Simulation summary

[LAK ΔSCF on r²SCAN geometries] amorphous 2:3:1 indium-gallium-zinc oxide, In atom (neighbours O at 2.07, 2.08, 2.23, 2.23, 2.29 and 2.32 Å; nearest metal Ga at 3.00 Å; 2.61 Å from the defect) at interstitial H (charge +1; as a hydroxyl; nearest metals Ga at 2.5 Å, In at 2.6 Å, In at 2.6 Å, In at 2.8 Å and Zn at 3.2 Å) (remark: not checked against measurements; a learned potential made the glass; includes a lasting rearrangement of the glass; without the cell's charged background, about 0.2 eV higher per unit of positive charge): In 3d core-level binding energy shift relative to the In average in the defect-free film = 0.12 eV
[HSE06 ΔSCF on r²SCAN geometries] In2O3 (amorphous), In atom (with a share of the trapped electrons; neighbours O at 2.15, 2.20, 2.21 and 2.29 Å; nearest metal In at 2.78 Å; 3.07 Å from the defect) at interstitial H (charge -1; as a hydroxyl; nearest metals In at 2.5 Å, In at 2.6 Å, In at 2.7 Å, In at 2.9 Å and In at 3.0 Å) (remark: not checked against measurements; a learned potential made the glass; it may ionize in a larger cell; metals trap two of the electrons, and in HSE06 such forms are almost never as stable as charge +1; without the cell's charged background, about 0.2 eV higher per unit of positive charge): In 3d core-level binding energy shift relative to the In average in the defect-free film = -0.31 eV
[r²SCAN ΔSCF] amorphous InGaZnO4 quenched at 3 K/ps, In atom (neighbours O at 2.14, 2.18, 2.19, 2.41 and 2.43 Å; H at 1.78 Å; nearest metal Ga at 3.20 Å; 1.78 Å from the defect) at an O vacancy holding one H (charge -1; as H on metal; the missing O was bonded to 1 In, 1 Ga and 1 Zn; nearest metals Zn at 1.7 Å, In at 2.0 Å, Ga at 2.6 Å, Ga at 3.4 Å and Ga at 3.6 Å) (remark: not checked against measurements; a learned potential made the glass; metals trap two of the electrons, and in HSE06 such forms are almost never as stable as charge +1; without the cell's charged background, about 0.2 eV higher per unit of positive charge): In 3d core-level binding energy shift relative to the In average in the defect-free film = 0.23 eV
[LAK ΔSCF on r²SCAN geometries] amorphous InGaO_x (In/Ga = 3/1), In atom (neighbours O at 2.01, 2.04, 2.05, 2.23 and 2.43 Å; nearest metal Ga at 3.28 Å; 2.23 Å from the defect) at an O vacancy (charge +2; the missing O was bonded to 3 In and 1 Ga; nearest metals In at 1.9 Å, In at 2.2 Å, Ga at 2.4 Å, In at 2.6 Å and In at 3.3 Å) (remark: not checked against measurements; a learned potential made the glass; without the cell's charged background, about 0.2 eV higher per unit of positive charge): In 3d core-level binding energy shift relative to the In average in the defect-free film = 0.53 eV
[HSE06 ΔSCF on r²SCAN geometries] amorphous 2:1:3 indium-gallium-zinc oxide, In atom (with a share of the trapped electrons; neighbours O at 2.06, 2.09, 2.14 and 2.24 Å; nearest metal Zn at 3.13 Å; 2.09 Å from the defect) at an O vacancy (charge 0; the missing O was bonded to 3 In and 1 Zn; nearest metals Zn at 1.9 Å, In at 1.9 Å, In at 2.1 Å, In at 2.3 Å and Ga at 3.3 Å) (remark: not checked against measurements; a learned potential made the glass): In 3d core-level binding energy shift relative to the In average in the defect-free film = -0.10 eV
[LAK ΔSCF on r²SCAN geometries] amorphous InZnO_x (In/Zn = 2/1), In atom (with a share of the trapped electrons; neighbours O at 2.12, 2.13, 2.22 and 2.25 Å; nearest metal In at 2.85 Å; 1.96 Å from the defect) at an O vacancy (charge 0; the missing O was bonded to 3 In and 1 Zn; nearest metals In at 2.0 Å, In at 2.1 Å, In at 2.5 Å, Zn at 2.8 Å and In at 3.0 Å) (remark: not checked against measurements; a learned potential made the glass; it may ionize in a larger cell): In 3d core-level binding energy shift relative to the In average in the defect-free film = -0.23 eV
[LAK ΔSCF on r²SCAN geometries] amorphous In-Ga-Zn oxide (In:Ga:Zn = 3:1:1), In atom (neighbours O at 2.05, 2.09, 2.15 and 2.18 Å; H at 1.81 Å; nearest metal Zn at 3.08 Å; 1.81 Å from the defect) at interstitial H (charge -1; as H on metal; nearest metals In at 1.8 Å, In at 1.9 Å, In at 3.1 Å, In at 3.3 Å and Ga at 3.4 Å) (remark: not checked against measurements; a learned potential made the glass; usually not the lowest form at this charge; without the cell's charged background, about 0.2 eV higher per unit of positive charge): In 3d core-level binding energy shift relative to the In average in the defect-free film = -0.35 eV
[r²SCAN ΔSCF] amorphous InZnO_x (In/Zn = 5/1), In atom (with a share of the trapped electrons; neighbours O at 2.14, 2.22, 2.27, 2.30 and 2.43 Å; nearest metal Zn at 2.68 Å; 1.85 Å from the defect) at an O vacancy (charge 0; the missing O was bonded to 1 In and 2 Zn; nearest metals Zn at 1.6 Å, Zn at 1.6 Å, In at 1.8 Å, In at 3.1 Å and In at 3.6 Å) (remark: not checked against measurements; a learned potential made the glass): In 3d core-level binding energy shift relative to the In average in the defect-free film = -0.21 eV
[r²SCAN ΔSCF] amorphous 10:1:1 indium-gallium-zinc oxide, In atom (with a share of the trapped electrons; neighbours O at 2.18, 2.19 and 2.29 Å; H at 1.86 Å; nearest metal Ga at 2.76 Å; 1.4 Å from the defect) at an O vacancy with one H 2.5 Å away (charge -1; as H on metal; the missing O was bonded to 2 In and 1 Ga; the metals nearest to the vacant site are In at 1.4 Å, Ga at 1.6 Å, In at 2.2 Å, In at 3.2 Å and In at 3.5 Å) (remark: not checked against measurements; a learned potential made the glass; metals trap two of the electrons, and in HSE06 such forms are almost never as stable as charge +1; without the cell's charged background, about 0.2 eV higher per unit of positive charge): In 3d core-level binding energy shift relative to the In average in the defect-free film = 0.08 eV